(1 0 0) Mn3Co20B6 surface in Fm-3m, top layer half a layer of Mn, then B by r2SCAN meta-GGA -> tensile surface stress averaged over directions 1.4 N/m
GeTe in Pnma by r2SCAN+rVV10 -> calculated layer band gap 0.92 eV, calculated layer least direct gap 0.97 eV, calculated layer band gap with spin-orbit coupling 0.85 eV
AgBi6S9 in C2/m by r2SCAN+rVV10 -> states at Fermi level with spin-orbit coupling 0.12 per eV per atom
perovskite YGaO3, substitutional Mg impurity at the Y site by r2SCAN with HSE06 band edges -> zero phonon line (electron capture at charge 0) 4.76 eV, relaxation energy (electron capture at charge 0) 1.36 eV, mean phonon energy (electron capture at charge 0) 51 meV, lower bound on the Huang Rhys factor (electron capture at charge 0) 26.4, classical barrier to nonradiative capture (electron capture at charge 0) 2.13 eV, emission peak if radiative (electron capture at charge 0) 3.40 eV
CdZnS2 in Pna21, Zn monovacancy by HSE06 hybrid DFT -> transition level above valence band (+2/0) 0.79 eV, transition level below conduction band (+2/0) 1.89 eV, transition level above valence band (0/-2) 1.11 eV, transition level below conduction band (0/-2) 1.57 eV
C26H20N4O18Tb2 in P-1, (001) surface, ending in O (out of HO) over HN (out of H2N), H (out of H2N), C, C, H (out of HO) and C by r2SCAN+rVV10 -> surface energy 0.31 J/m2
BaS3 in P-421m, Ba monovacancy, in the growth that favours it most by r2SCAN+rVV10 with HSE06 band edges (remark: further charges may be stable) -> formation energy with Fermi level in mid gap 0.71 eV
(1 0 0) LaPdAsO surface in P4/nmm, top layer LaPdAsO, then LaPdAsO by r2SCAN meta-GGA -> outer atoms move out from slab middle (La) -0.21 Å, outer atoms move out from slab middle (Pd) -0.20 Å, outer atoms move out from slab middle (As) 0.19 Å, outer atoms move out from slab middle (O) -0.15 Å
MnGa2O4 in Fd-3m, (100) surface, ending in half a plane of Mn over 2 O, from the bulk band edges by HSE06 hybrid DFT -> electron affinity 2.78 eV
beta-Ga2O3 in C2/m, Al on Ga's site next to a vacancy of Ga by r2SCAN meta-GGA (remark: the host may rearrange around Al_Ga–v_Ga(-2); Al_Ga–v_Ga can rearrange into a lower defect) -> transition level above valence band (-1/-2) 1.29 eV, transition level above valence band (-2/-3) 1.25 eV
4H-SiC, substitutional Cl impurity at the C site complexed with a substitutional N impurity at the C site by HSE06 hybrid DFT (remark: Cl_C–N_C(+4) may not be converged) -> transition level above valence band (+4/+3) 1.28 eV, transition level below conduction band (+4/+3) 1.86 eV
bismuthinite (Bi2S3), S monovacancy, site 4c at 0.21 0.25 0.31 by DD-RSH-CAM (remark: further charges may be stable) -> transition level above valence band (+2/0) 1.58 eV, transition level below conduction band (+2/0) 0.35 eV
(0 0 1) Hf2CuSb3 surface in P-4m2, top layer Sb, then Hf by r2SCAN meta-GGA -> work function 4.67 eV
YAG (Y3Al5O12), substitutional Cu impurity at the Y site by r2SCAN with HSE06 band edges -> emission width at 300 K (hole capture at charge -2) 0.67 eV
Mn4SiO4(TeO3)Br2 in P21/m by r2SCAN+U+rVV10 -> net moment 0.00 μB/atom
(1 0 0) Mn2Ga2Ge surface in C2/m, top layer half a layer of Ge, then MnGa by r2SCAN meta-GGA -> work function 4.35 eV
(1 1 1) G-phase Hf6Co16Si7 surface, top layer 3 Co, then 3 Hf by r2SCAN meta-GGA -> work function 3.97 eV
NiNF in P-3m1 by r2SCAN+rVV10 -> layer net moment 1 μB per formula unit, layer thickness between outermost nuclei 5.40 Å, layer strain when freed -0.3 %, layer spacing in the crystal 7.61 Å, shortest contact between layers 2.82 Å
Sc4GeSe3 in I4/mmm by r2SCAN meta-GGA -> energy of formation -1.66 eV/atom
Si0.778Ge2.222N4 in P63/m, random substitutional alloy by r2SCAN meta-GGA -> energy of formation -0.45 eV/atom
Gd0.75Y0.25TiO3 in Pnma, random substitutional alloy by r2SCAN+U -> energy of formation -3.56 eV/atom
Gd6IrO12 in R-3, (0001) surface, ending in 3 O over 3 O and 3 Gd by r2SCAN meta-GGA -> moment within spheres of topmost atoms (Gd) 6.82 μB, moment within spheres of topmost atoms (Ir) 1.13 μB
ZrO2 in Pca21, Ru in an interstitial position, in the growth that favours it most by r2SCAN with HSE06 band edges (remark: further charges may be stable) -> formation energy with Fermi level at valence band top (charge +4) -4.26 eV, formation energy with Fermi level at valence band top (charge +3) -3.12 eV, formation energy with Fermi level at valence band top (charge +1) 2.22 eV, formation energy with Fermi level at valence band top (charge 0) 5.58 eV, formation energy with Fermi level at valence band top (charge -1) 10.13 eV, formation energy with Fermi level at valence band top (charge -2) 14.47 eV
P2N6H10S in P21/c, H monovacancy, site 4e at 0.47 0.23 0.7 by r2SCAN+rVV10 with HSE06 band edges (remark: further charges may be stable) -> transition level above valence band (+1/-1) 1.47 eV, transition level below conduction band (+1/-1) 4.18 eV
BiScS3 in P21/m, Bi on S's site, site 2e at 0.73 0.25 0.97 by r2SCAN+rVV10 with HSE06 band edges (remark: further charges may be stable) -> transition level above valence band (+3/0) 0.79 eV, transition level below conduction band (+3/0) 1.02 eV, transition level above valence band (0/-1) 0.84 eV, transition level below conduction band (0/-1) 0.97 eV
1T-PtS2 in P-3m1, Se on S's site, in the growth that favours it most by r2SCAN+rVV10 with HSE06 band edges -> formation energy with Fermi level in mid gap 0.02 eV
Ta3GaC2 in P63/mmc, dilute Al impurity by r2SCAN meta-GGA (remark: it replaces Ga) -> heat of solution at saturation 0.03 eV, change of volume 0.3 Å³ per solute atom
LiSCN in Pnma, (011) surface, ending in S over Li by r2SCAN meta-GGA -> surface energy 0.09 J/m2
ZnBe3O4 in I-42m, (103) surface, ending in half a plane of O over Zn, from the bulk band edges by r2SCAN meta-GGA -> ionization energy 6.83 eV
Ru0.031Ba0.969O in Fm-3m, random substitutional alloy by r2SCAN meta-GGA -> mean nearest neighbour distances (Ba–O) 2.78 Å, mean nearest neighbour distances (Ru–O) 2.56 Å
Cu2SiS3 in Cmc21 by r2SCAN meta-GGA -> volume 17.4 Å³/atom
monoclinic HfO2 in P21/c, substitutional C impurity at the O site complexed with a substitutional W impurity at the Hf site by r2SCAN meta-GGA (remark: the host may rearrange around C_O–W_Hf(+4); C_O–W_Hf can rearrange into a lower defect) -> binding energy (positive if they attract) (C_O(+3) + W_Hf(+1) → C_O–W_Hf(+4)) 0.40 eV